First-principles data

bare TiN(100) versus amorphous Si3N4 with 4.3 NH2 and 4.3 NH per nm², initial uptake of (1-ethyl-1,4-cyclohexadiene)(ethylbenzene)ruthenium after the inhibitor butanal (100 Pa; a layer with a one-molecule gap in each cell wherever it stays), precursor at 10 Pa
functional: transition-state theory on optB88-vdW//r²SCAN+rVV10 (no better than guessing on published processes)
remark: r2SCAN+rVV10 missed its lab check on sticking probabilities; first steps on ideal surfaces, not a film's selectivity; one patch of a glass that a learned potential made; the limits are for a further step that takes 1 s or no time; the slab has a lower form; this approach missed its lab check on selectivity; uptake on Si3N4 is rough; uptake on TiN(100) is rough
lower limit of log10 of the uptake rate on TiN(100) over that on Si3N4 (150 °C): -16.8
lower limit of log10 of the uptake rate on TiN(100) over that on Si3N4 (250 °C): -13.3
lower limit of log10 of the uptake rate on TiN(100) over that on Si3N4 (350 °C): -11.0
upper limit of log10 of the uptake rate on TiN(100) over that on Si3N4 (150 °C): -10.2
upper limit of log10 of the uptake rate on TiN(100) over that on Si3N4 (250 °C): -9.5
upper limit of log10 of the uptake rate on TiN(100) over that on Si3N4 (350 °C): -8.9